Calculated properties

DFT-PBEsol run on BaSrCd2As4O14 [P1] finished: average bond length from Sr to its 9 closest atoms = 2.756 Å